DFT results

Crystal & System & Theory & Remark & Result \\
\hline
Co(CH2CHCH2)(CO)3 + AlH3 → CoH(CO)3 + AlH2(CH2CHCH2) (gas-phase ligand exchange) & - & ωB97M-V//ωB97X-D3(BJ) & not checked against measurements & heat of reaction ΔH at 298 K 41.6 kJ/mol; free enthalpy of reaction ΔrG at 100 °C and 1 bar 24.4 kJ/mol; free enthalpy of reaction ΔrG at 200 °C and 1 bar 19.4 kJ/mol; free enthalpy of reaction ΔrG at 300 °C and 1 bar 14.2 kJ/mol; free enthalpy of reaction ΔrG at 400 °C and 1 bar 9.0 kJ/mol \\
reaction 2 Ni(iPr-dad)2(g) + 2 SiHCl3(g) → Ni2Si(s) + 2 iPr-dad(g) + SiCl4(g) + 2 CH3CHCH2(g) + 2 CH2CCH2(g) + 4 HCN(g) + 4 H2(g) + 2 HCl(g) & iPr-dad: 1,4-diisopropyl-1,4-diazabutadiene & optB88-vdW//rev-vdW-DF2 & this method missed its lab check, putting depositions too far uphill & electronic energy change of the reaction, ΔE 12.98 eV; Gibbs free energy of reaction at 200 °C and 1 bar partial pressure of each gas 1.32 eV; Gibbs free energy of reaction at 300 °C and 1 bar partial pressure of each gas -0.76 eV; Gibbs free energy of reaction at 400 °C and 1 bar partial pressure of each gas -2.84 eV \\